DFT results

Q: What does r²SCAN-D4/SMD//B3LYP-D4 give for the acid hydrolysis of the Si–C bond in Si(CH₂SiH₃)(OH)₂-CH₂SiH₃ (a cluster model of SiC or SiCO) by H₃O⁺ in aqueous solution (explicit solvation by 3 extra waters, 1 molar etchant, direct channel, not via an adduct) (remark: this method missed its lab check; probably too high, as the hydronium must stay beside the bond)?
A: The Gibbs free energy of the reactant complex relative to the separated reactants at 25 °C is 22.4 kJ/mol, the ΔG‡ of the first step (H transfer) measured from the separated reactants at 25 °C is 141.6 kJ/mol, the Gibbs free energy of the intermediate (bond intact) relative to the separated reactants at 25 °C is 116.9 kJ/mol and the G_rel of the product complex (25 °C, reference: infinitely separated reactants) is -49.3 kJ/mol.

Q: What does HSE06 on r²SCAN geometries give for an O atom (bonded to 2 In and 2 Ga at 1.89 to 2.21 Å) in amorphous InGaZnO₄ generated with a cooling rate of 270 K/ps (melt-quench model no. 4, without defects) (remark: such values missed their lab check; a learned potential made the glass)?
A: The ¹⁷O C_Q is -1.05 MHz.

Task: estimate the r²SCAN+rVV10 result for a C atom (in C13H17HfO; bonded to 3 H and C; C-C 1.49 Å) of the adsorbed product of the step O-H* + Hf(MeCp)2Me(OMe) → O-Hf(MeCp)2(OMe)* + CH4 on hydroxylated α-Al2O3(0001), with 15.3 bridging OH per nm² (coverage 0.73 per nm²) (remark: the product may have lower forms).
Answer: bond length d(C-H) 1.09 angstrom and height relative to the topmost heavy atom of the surface before adsorption 4.4 angstrom

Q: What does DFT-r2SCAN give for a Bi-for-As substitution in zinc-blende GaAs (electrically neutral)?
A: The direction-independent on-site spring constant k of bismuth is 11.2 eV/Å².

Task: estimate the rev-vdW-DF2 result for the dissociation of adsorbed SiH₄ to adsorbed SiH₃ and H on Sc/Si-terminated ScSi(010) (unit cell with c < a < b).
Answer: silicon-hydrogen distance in the activated complex (bond being broken) 2.06 angstrom, TS imaginary mode frequency with a frozen slab (absolute value) 107 1/cm, net QTAIM charge on the adsorbate in the transition state -1.17 e and zero-point energy correction to the forward activation energy -0.09 eV

Task: estimate the DFT-r2SCAN result for an ordinary Si-O bond in the near-interface region of a-SiO₂ on a-InGaZnO₄, model 2 (2.1 Å into the amorphous SiO2 from interface 1, total charge 0, reaction: Si-O + HF → Si-F + H-O) (remark: one path at one site in one model; may include a change elsewhere in the stack; not checked against measurements).
Answer: forward reaction barrier 1.93 eV, reverse activation energy 0.80 eV and E_FS − E_IS 1.13 eV

Q: What does DFT-PBEsol give for vacancy-assisted diffusion of substitutional F on O sites in B4 ZnO (path: the lowest for long-range travel within one plane, charge +1) (remark: a rival form or path lies close; not checked against measurements)?
A: The minimum eigenvalue of ΔP_ij = P_ij(saddle) − ⟨P_ij(ground state)⟩, averaged over orientations, P being the elastic dipole tensor (positive for expansion) is 8.8 eV, the middle eigenvalue of ΔP = P_saddle − ⟨P_ground state⟩, with ⟨ ⟩ the average over orientations (positive for lattice expansion) is 10.0 eV and the largest principal value of the saddle-point elastic dipole tensor relative to the orientationally averaged ground-state dipole tensor (positive for lattice expansion) is 14.2 eV.

Task: estimate the r²SCAN with HSE06 band edges result for an In-for-Ti substitution in cubic perovskite TiSrO₃ (chemical potentials referenced to the elemental phases) (remark: not checked against measurements).
Answer: formation energy with the Fermi level at midgap 6.26 eV and equilibrium charge state for a mid-gap Fermi level -1 e

Task: estimate the HSE06 on r²SCAN+rVV10 geometries result for polar orthorhombic (Pca21) HfO2 with W on 12.5% of the cation sites and compensating vacancies on 6.25% of the cation sites (stress-free, one quasi-random Hf26W4O64 cell) (remark: not checked against measurements).
Answer: computed VBM–CBM gap (counting any defect levels) 4.26 eV

Q: What does rev-vdW-DF2 give for cyclo-CH(SiCl)CHCHCHCH adsorbed on the Co/Si-terminated CoSi₂(110) surface?
A: The d_min(Si–Co), adsorbate Si to surface Co is 2.21 angstrom, the shortest Si_ads–Si_surf distance is 2.36 angstrom, the d_min(C–Si), adsorbate C to surface Si is 1.98 angstrom, the d_min(C–Co), adsorbate C to surface Co is 2.10 angstrom, the Cl–Si bond length in the adsorbate is 2.09 angstrom and the Si–C bond length in the adsorbate is 1.90 angstrom.

Q: What does scalar-relativistic r²SCAN give for an isolated Cl⁰–Sn⁰ atom pair (most stable electronic state found, E = 0 for the dissociated atoms) (remark: not checked against measurements)?
A: The interaction energy at a separation of 2 Å is -2.577 eV and the interaction energy at a separation of 2.2 Å is -3.809 eV.

Q: What does ωB97X-D3(BJ) give for the gas-phase reaction HfCpCl3 + SiCl(OSiH3)3 → HfCl4 + Si(OSiH3)3(cyclo[CHCHCHCHCH]) (second reactant: a molecular model of a chloride; surface modeled: silica)?
A: The ΔS_rxn at 298 K and 1 bar is -34.4 J/(mol K) and the ZPE contribution to the enthalpy of reaction is -2.1 kJ/mol.

Q: What does DFT-r2SCAN give for a free-standing 1.3 nm thick (0001) film of TaN [P-6m2] (9 atomic layers, both faces Ta-terminated, 300 K, current along [1-100]) (remark: not checked against measurements; magnetic here, unlike the bulk, perhaps spuriously; functionals differ widely on its moments; another spin state competes)?
A: The ballistic conductance per unit width for a Fermi level shift of -0.2 eV is 9.23 G₀/nm, the ballistic conductance per unit width for a Fermi level shift of -0.1 eV is 7.54 G₀/nm, the ballistic conductance per unit width for a Fermi level shift of +0.1 eV is 5.55 G₀/nm and the ballistic conductance per unit width for a Fermi level shift of +0.2 eV is 4.96 G₀/nm.

Task: estimate the LAK on r²SCAN geometries result for an O vacancy holding one H (charge 0; as H on metal; the missing O was bonded to 1 Ga and 2 Zn; nearest metals Zn at 1.8 Å, Zn at 2.1 Å, Zn at 2.7 Å, Zn at 2.8 Å and Ga at 2.8 Å) in Ga-Zn-O in the amorphous phase (Ga:Zn at. ratio 1:5) (remark: not checked against measurements; a learned potential made the glass; the structure isn't a minimum in HSE06; this form is never the stable one in HSE06).
Answer: second-moment width √M_2 of the full In, Ga and H ESR hyperfine envelope 42.3 mT, standard deviation of the full EPR spectrum due to In, Ga and H hyperfine splittings excluding the largest-contributing nucleus 1.4 mT and participation ratio (PR) of the spin density as a fraction of a roughly 150-atom cell 0.052

Task: estimate the HSE06 ΔSCF result for a Si atom (bonded to 3 Si at 2.33 to 2.36 Å; 0.0 Å from the defect's centre; 0.4 Å into the Si from the Si/SiO2 interface at the channel's upper face) at a Si dangling bond (backed by three Si, a centre of the Pb family) (charge -1; 0.4 Å into the Si from the Si/SiO2 interface at the channel's upper face) in a stack of HfO₂/SiO₂/Si(110) (remark: atoms' shifts narrowly missed their lab check; one small model of the interface; the frozen core made Si's shifts 12% too large in test molecules).
Answer: Si 2p XPS chemical shift from the mean binding energy inside the defect-free silicon -1.48 eV

Q: What does ωB97M-V//ωB97X-D3(BJ) give for the gas-phase dissociation SnI4⁺ → SnI3⁺ + I (remark: not checked against measurements)?
A: The ΔE of dissociation at 0 K is 0.76 eV.

Q: What does one-shot HSE06 on r²SCAN+rVV10 orbitals and geometries give for an unsupported (100) thin film of brookite-phase TiO₂ with 6 cation layers (indexed with a = 9.2 Å, b = 5.4 Å, c = 5.1 Å, no adsorbates) (remark: not checked against measurements; the k-mesh can miss a band edge)?
A: The two-surface average ionization energy (IE) is 8.80 eV.

Task: estimate the r²SCAN with semicore states result for a Ga atom (bonded to 5 O at 1.87 to 2.09 Å) in non-crystalline In–Ga–Zn oxide with [In]:[Ga]:[Zn] = 1:3:2 (melt-quench model no. 4, without defects) (remark: such values missed their lab check; a learned potential made the glass).
Answer: C_Q (e²qQ/h) of ⁷¹Ga -14.0 MHz

Task: estimate the r²SCAN+rVV10 result for an isolated slab with 6 metal-atom layers built from bulk ferroelectric Pca21 HfO₂ in the (100) orientation (c-axis polarization, 2 HCl added to each side of the slab, in-plane cell area 25 Å²) (remark: not checked against measurements).
Answer: in-plane surface stress τ in the direction of the 5.01 Å cell vector (positive in tension) -4.79 N/m, surface stress σ_s perpendicular to the 5.01 Å cell vector (negative if compressive) -5.11 N/m and absolute shear surface stress along the 5.01 Å lattice vector 1.43 N/m

Task: estimate the DFT-PBEsol result for Al₀.₆₇Sc₀.₃₃N (wurtzite, compensated vacancies, cation sites 2.08% vacant, N sites 2.08% vacant) (zero stress, one Al₃₁Sc₁₆N₄₇ SQS supercell, best unconstrained minimum-energy path found for switching 48 f.u.) (remark: not checked against measurements).
Answer: activation barrier for ferroelectric switching 43.4 meV per formula unit

Task: estimate the PBEsol (partly with r²SCAN force constants) + T-matrix and Boltzmann transport result for an interstitial B atom in 4H-SiC (4H, q = +3, n_def = 1×10²⁰ cm⁻³, without phonon-carrier scattering, isotropic average) (remark: the same calculation in r2SCAN missed its lab check on dopants that give free carriers; the defect's scattering is probably a little low; from a small supercell, whose images affect the defect strongly).
Answer: lattice thermal conductivity at 300 K with defect scattering from force-constant changes only (defect mass neglected) 318 W/mK

Task: estimate the ωB97M-V/SMD//B3LYP-D4 result for the reaction HF + SiH(OH)₂(OSiH₃) → SiH₃(OH) + SiHF(OH)₂ in aqueous solution (1 M in pure H2O, no dissociation, no explicit solvent waters) (remark: checked against only a few measurements; the continuum hydrates HF too weakly).
Answer: Gibbs free energy of reaction at 25 °C -31.6 kJ/mol and ΔE_rxn (electronic) -24.2 kJ/mol

Task: estimate the PBE0-D3(BJ)/SMD//B3LYP-D4 result for splitting of Si(CH₃)(OH)₂–OH (a cluster mimicking low-k organosilica) at the Si–O bond by HF and H₃O⁺ acting together in water (3 additional explicit water molecules, 1 M preassociated etchant, associative pathway) (remark: this method missed its lab check).
Answer: Gibbs free energy of the reactant complex relative to the separated reactants at 25 °C 16.2 kJ/mol, relative Gibbs free energy of TS1 (Si-F bond forming and 3 H transfers, 25 °C, separated reactants set to zero) 66.8 kJ/mol, Gibbs free energy of the first intermediate (adduct) relative to the separated reactants at 25 °C 27.5 kJ/mol, ΔG of the second intermediate vs. separated reactants (adduct, 25 °C) 27.2 kJ/mol and G_rel of the product complex (25 °C, reference: infinitely separated reactants) -8.1 kJ/mol

Task: estimate the r²SCAN-D4//PBE0-D3(BJ) result for the gas-phase reaction RhCp(CO)2 + NH3 → Rh(NH2)(CO)2 + CpH (remark: not checked against measurements).
Answer: molar enthalpy of reaction, Δ_rH_m, at 298 K 173.0 kJ/mol

Q: What does r²SCAN+rVV10 give for a parallel bilayer of WS2 with its upper layer shifted 5/12 of the cell's long diagonal from AbA AbA stacking (under a vertical pressure of 1 GPa, sites lettered from the bottom, anions in capitals, AbA BcB is at 1/3) (remark: not checked against measurements)?
A: The H − H(AbA BcB) is 10.92 meV per unit cell, the perpendicular distance between facing atomic planes of neighbouring layers is 3.074 angstrom and the potential step ΔV (upper minus lower vacuum) is -44.3 mV.

Q: What does DFT-PBEsol give for the NbOI₂-type NbOBr₂ monolayer (with -4% biaxial strain applied, after relaxing an initially polar structure) (remark: not checked against measurements; it has no polar well)?
A: The computed VBM–CBM gap is 0.69 eV.

Task: estimate the LAK with a full core hole on r²SCAN geometries result for an O atom (neighbours Zn at 2.01 Å (which has 4 O), In at 2.11 Å (5 O), In at 2.17 Å (7 O), In at 2.30 Å (6 O); 2.51 Å from the defect) at an O vacancy (charge +2; the missing O was bonded to 2 In and 1 Zn; nearest metals Zn at 2.0 Å, In at 2.4 Å, In at 2.5 Å, In at 3.4 Å and In at 3.5 Å) in non-crystalline In–Ga–Zn oxide with [In]:[Ga]:[Zn] = 5:1:3 (remark: such values missed their lab check; a learned potential made the glass).
Answer: shift in the O K-edge absorption threshold with respect to the same atom without the defect 0.00 eV and defect-induced shift of the same atom's O K-edge absorption centroid -0.13 eV

Q: What does binary-encounter-Bethe (BEB) theory on Hartree-Fock orbitals with an ωB97M-V threshold give for gaseous Ru(PF3)2 (name: bis(trifluorophosphine)ruthenium) (remark: not checked against measurements; Hartree-Fock's electronic state may differ from DFT's; a ground state's spin is unsure)?
A: The maximum total electron-impact ionization cross section is 15.4 Å² and the peak position of the electron-impact ionization cross section is 103 eV.

Q: What does r²SCAN-D4/SMD//B3LYP-D4 with no outer waters give for the aqueous conversion of [Ni(C3H2O4)(OH)(H2O)3]⁻ (octahedral, triplet, ligand bound by 2 carboxyl O) to [Ni(C3H2O4)(OH)(H2O)4]⁻ (octahedral, triplet, ligand bound by 1 carboxyl O) (balanced by liquid water; ligand, in any protonation state: malonate) (remark: not checked against measurements)?
A: The change in standard Gibbs free energy at 25 °C is 6.9 kJ/mol.

Q: What does DFT-r2SCAN give for amorphous Ta₂N with one Ta atom replaced by Mo (averaged over the different sites) (remark: not checked against measurements; a learned potential made the glass; sites were chosen for an easy hop of the host's atom)?
A: The defect-pair binding energy with a neighbouring V_Ta (positive: attractive, negative: repulsive) is -0.14 eV, the E_m (hop into adjacent Ta vacancy) is 0.50 eV and the activation energy offset from tantalum self-diffusion by vacancy hopping (migration energy difference minus vacancy binding energy) is -0.03 eV.

Task: estimate the PBE0-D3(BJ)/SMD//B3LYP-D4 with no outer waters and a literature proton hydration energy result for the ionization equilibrium [RuF₂(H₂O)₄]⁺ ⇌ H⁺ + [RuF₂(OH)(H₂O)₃] in aqueous media (remark: the same calculation in ωB97M-V/SMD missed its lab check; the method's mean absolute error on like measurements is 4.1 log units).
Answer: acidity constant pK_a at 25 °C 4.2

Task: estimate the r²SCAN+rVV10 result for benzotriazole adsorbed on TiN(111), with a full layer of O in the places of the next N, and H on one O in three (coverage 1.08 × 10¹⁴ cm⁻², molecular state) (remark: an idealized termination).
Answer: energy cost of deforming the surface to its adsorbed geometry 0.08 eV, adsorbate preparation energy 0.10 eV, interaction energy between the deformed adsorbate and the deformed surface -1.18 eV and ΔE_c,nl on adsorption (nonlocal dispersion term) -0.43 eV